Simulation summary

formula	space group	system	theory	remark	result
orthorhombic potassium palladium selenide (K2PdSe2)	Cmc2_1, orthorhombic	-	HSE06 hybrid DFT	-	formation energy -1.0 eV/atom
γ′-trinickel aluminide	-	substitutional gold impurity at the aluminum site (AuAl), on 1 of 8 sublattice sites	DFT-LDA	doubtful: it includes the strain energy of another functional's geometry	substitution energy 2.7 eV
orthorhombic palladium platinum germanide (Pd5PtGe3)	Amm2, orthorhombic	-	r2SCAN meta-GGA	-	density 11.51 g/cm³; mean distance to the nearest neighbour 2.517 Å; lattice constant a 3.581 Å; lattice constant b 11.48 Å; lattice constant c 6.632 Å; mean distance from Pt to its 10 nearest neighbours 2.758 Å
orthorhombic intermetallic Fe4Co4PtNi	Amm2, orthorhombic	(010) face, thickness t = 7.2 Å	r2SCAN meta-GGA	-	magnetic moment 2.0 μB/atom
trigonal Sn2TeS6	P-31m, trigonal	substitutional chlorine impurity at the sulfur site (ClS), on 1 of 18 sublattice sites	r2SCAN meta-GGA	-	calculated widest gap near the Fermi level 0.991 eV; calculated gap between filled and empty levels 0.000 eV
tetragonal calcium tungstate (CaWO4)	I4_1/amd, tetragonal	(100) face, thickness t = 11.0 Å	HSE06 hybrid DFT	-	calculated band gap 6.0 eV
wurtzite-stannite copper zinc silicon selenide	-	substitutional cadmium impurity at the zinc site (CdZn), x_Cd = 25%	HSE06 hybrid DFT	-	lattice constant a 7.841 Å; lattice constant b 6.844 Å; lattice constant c 6.512 Å; mean distance from the doped site to its 4 nearest neighbours 2.645 Å; change in volume per atom 1.461 %
zircon-type ScVO4	I41/amd	C substituting for O, 1 in 24	r2SCAN meta-GGA	-	lattice constant a 6.818 Å; lattice constant c 6.172 Å; mean distance from the doped site to its nearest neighbour 1.857 Å; change in volume per atom 1.258 %